First-principles data

trigonal NbSnS$_{3}$Se (P3m1, #156), at the lattice parameters of NbPtS$_{3}$Se / vdW-DF / mean density of states in a window of roughly ±0.2 eV centred on E$_{F}$: 0.367 states/eV per atom
In5N3As2 (I4/mmm) / r²SCAN (remark: doubtful: the k-mesh, or the interpolation on it, may be too coarse) / mean density of states in a window of roughly ±0.2 eV centred on E$_{F}$: 0.390 states/eV per atom
cubic Be$_{4}$FePb (F$\bar{4}$3m, #216) / AM05 / mean density of states in a window of roughly ±0.2 eV centred on E$_{F}$: 0.185 states/eV per atom / G$_{Hill}$: 38.47 GPa / VRH-averaged elastic modulus E: 105.1 GPa / elastic modulus C$_{11}$: 244.8 GPa / elastic modulus C$_{12}$: 73.65 GPa / elastic modulus C$_{44}$: 21.02 GPa
orthorhombic TiMo$_{5}$NiPt (Pmm2, #25) / r²SCAN / mean density of states in a window of roughly ±0.2 eV centred on E$_{F}$: 1.078 states/eV per atom
TaOF2 (P4/mmm) / LDA / mean density of states in a window of roughly ±0.2 eV centred on E$_{F}$: 0.378 states/eV per atom / mean Fermi speed: 5.311 10⁵ m/s / elastic modulus C$_{11}$: 378.6 GPa / elastic modulus C$_{12}$: 21.23 GPa / elastic modulus C$_{13}$: 28.67 GPa / elastic modulus C$_{33}$: 634.0 GPa
rutile VO2 (P42/mnm), +4.5% shear strain between [001] and [100] / LDA+SOC / mean density of states in a window of roughly ±0.2 eV centred on E$_{F}$: 0.671 states/eV per atom / max. atomic spin moment m$_{s}$: 0.889 μB / largest single-atom μ$_{orb}$ (magnitude): 0.019 μB
C15 TaCo2 (Fd-3m) / WC / mean density of states in a window of roughly ±0.2 eV centred on E$_{F}$: 1.449 states/eV per atom / spin polarization P close to the Fermi level: -23.19 % / max. atomic spin moment m$_{s}$: 0.366 μB
tetragonal ScRuSn$_{5}$ (P4/mmm, #123) / PBEsol+SOC / mean density of states in a window of roughly ±0.2 eV centred on E$_{F}$: 0.532 states/eV per atom
rhombohedral Nb$_{5}$C$_{4}$N (R$\bar{3}$m, #166), at 2.5 GPa / r2SCAN+SOC / mean density of states in a window of roughly ±0.2 eV centred on E$_{F}$: 0.368 states/eV per atom
orthorhombic Co$_{2}$Ag$_{3}$Ir$_{3}$ (Amm2, #38) / r²SCAN / mean density of states in a window of roughly ±0.2 eV centred on E$_{F}$: 0.718 states/eV per atom / spin polarization P close to the Fermi level: -18.51 % / max. atomic spin moment m$_{s}$: 2.049 μB
MgSn3S4 (R-3m) / r²SCAN / mean density of states in a window of roughly ±0.2 eV centred on E$_{F}$: 0.028 states/eV per atom / G$_{Hill}$: 32.24 GPa / VRH-averaged elastic modulus E: 82.64 GPa / elastic modulus C$_{11}$: 98.62 GPa / elastic modulus C$_{12}$: 40.12 GPa / elastic modulus C$_{13}$: 47.85 GPa
rhombohedral SrAlB$_{2}$O$_{6}$ (R$\bar{3}$, #148), at 4 GPa / LDA / mean density of states in a window of roughly ±0.2 eV centred on E$_{F}$: 0.820 states/eV per atom
Ni2AsI (R3m), at 1 GPa / r2SCAN+rVV10 / mean density of states in a window of roughly ±0.2 eV centred on E$_{F}$: 1.053 states/eV per atom / mean Fermi speed: 2.738 10⁵ m/s
monoclinic ScInCS (P2/m, #10), +1% [001] uniaxial strain / GGA-PBEsol / mean density of states in a window of roughly ±0.2 eV centred on E$_{F}$: 0.153 states/eV per atom / E$_{strain}$: 0.692 meV/atom / σ$_{uniaxial}$ (tensile > 0): 1.585 GPa
Si5CSn4 (R3m), -1% biaxial strain in the (11-20) plane / optPBE-vdW / mean density of states in a window of roughly ±0.2 eV centred on E$_{F}$: 0.075 states/eV per atom
bcc niobium metal, under +1.8% shear between [110] and [001] / MS1 / mean density of states in a window of roughly ±0.2 eV centred on E$_{F}$: 1.522 states/eV per atom / mean Fermi speed: 5.629 10⁵ m/s
cubic K$_{2}$ZrTaS$_{6}$ (Fm$\bar{3}$m, #225) / GGA-PBEsol / mean density of states in a window of roughly ±0.2 eV centred on E$_{F}$: 0.375 states/eV per atom / G$_{Hill}$: 38.11 GPa / VRH-averaged elastic modulus E: 98.16 GPa / elastic modulus C$_{11}$: 175.0 GPa / elastic modulus C$_{12}$: 28.16 GPa / elastic modulus C$_{44}$: 23.77 GPa
hexagonal Sr$_{3}$PtIn$_{3}$Sn$_{2}$ (P$\bar{6}$2m, #189), +1% [0001] uniaxial strain / HSE / mean density of states in a window of roughly ±0.2 eV centred on E$_{F}$: 0.320 states/eV per atom
trigonal Ga$_{2}$In$_{2}$As$_{3}$Sb (P3m1, #156) / LDA / mean density of states in a window of roughly ±0.2 eV centred on E$_{F}$: 0.032 states/eV per atom
rhombohedral ordered In$_{0.5}$Al$_{0.5}$Te (R$\bar{3}$m, #166) / HSE / mean density of states in a window of roughly ±0.2 eV centred on E$_{F}$: 0.133 states/eV per atom
orthorhombic Mg$_{2}$Pd$_{2}$Ga (Immm, #71) / TM / mean density of states in a window of roughly ±0.2 eV centred on E$_{F}$: 0.370 states/eV per atom
tetragonal Cd$_{4}$Sb$_{2}$Te (I4/mmm, #139) / PBEsol+D3(BJ) / mean density of states in a window of roughly ±0.2 eV centred on E$_{F}$: 0.602 states/eV per atom
PbCd2Se2Te (P3m1) / LDA / mean density of states in a window of roughly ±0.2 eV centred on E$_{F}$: 0.102 states/eV per atom
trigonal PdNi$_{2}$Co$_{2}$In (P3m1, #156) / PBEsol+SOC / mean density of states in a window of roughly ±0.2 eV centred on E$_{F}$: 0.991 states/eV per atom / max. atomic spin moment m$_{s}$: 1.815 μB / largest single-atom μ$_{orb}$ (magnitude): 0.094 μB
CoPtRh3Al3 (P4mm) / MS-PBEl (remark: doubtful) / mean density of states in a window of roughly ±0.2 eV centred on E$_{F}$: 0.671 states/eV per atom
Pt2Sn3 (P21/m) / LDA / mean density of states in a window of roughly ±0.2 eV centred on E$_{F}$: 0.375 states/eV per atom
tetragonal Cu$_{2}$GeAs$_{2}$ (I$\bar{4}$2d, #122), at the lattice parameters of Cu$_{2}$GeP$_{2}$ / r²SCAN / mean density of states in a window of roughly ±0.2 eV centred on E$_{F}$: 0.039 states/eV per atom
hexagonal Hf$_{2}$Zr$_{2}$Al$_{3}$ (P6/mmm, #191), +1% (0001) biaxial strain / N12-SX / mean density of states in a window of roughly ±0.2 eV centred on E$_{F}$: 0.286 states/eV per atom
tetragonal LuCuP$_{2}$ (P4/nmm, #129) / HSE / mean density of states in a window of roughly ±0.2 eV centred on E$_{F}$: 0.174 states/eV per atom
TiVCo4 (F-43m) / r²SCAN / mean density of states in a window of roughly ±0.2 eV centred on E$_{F}$: 0.918 states/eV per atom / spin polarization P close to the Fermi level: -47.32 % / max. atomic spin moment m$_{s}$: 1.514 μB
monoclinic PtMoS$_{4}$ (C2/m, #12), at the lattice parameters of PtMoSe$_{4}$ / SCAN / mean density of states in a window of roughly ±0.2 eV centred on E$_{F}$: 0.541 states/eV per atom
tetragonal La$_{2}$MnIr$_{4}$As$_{3}$ (P$\bar{4}$m2, #115) / r²SCAN (remark: not the ground state) / mean density of states in a window of roughly ±0.2 eV centred on E$_{F}$: 0.417 states/eV per atom / spin polarization P close to the Fermi level: -22.54 % / max. atomic spin moment m$_{s}$: 3.717 μB